interfacial S in the Rh(111)/N-TiN(111) coincidence interface (N-terminated TiN), one impurity atom per 1.00 nm², near-coincidence match of 16:13 surface cells, in-plane rotation 13.9°, misfit accommodated by straining TiN -0.4% and -0.4% by r2SCAN (remark: not checked against measurements; an idealized interface, with no sites tried inside the TiN; the host has moments that may be an artifact) → free-surface segregation energy of a solute from a substitutional site in bulk Rh to the TiN fracture surface (negative if bound) -0.57 eV
Cu segregated at the Σ9 (221)[1-10] symmetric tilt grain boundary in fcc Rh, solute coverage of one atom per 0.87 nm² by r2SCAN (remark: not checked against measurements; the host has moments that may be an artifact) → E_seg^FS (substitutional site in bulk Rh → most stable site on either fracture surface, negative = bound) -0.59 eV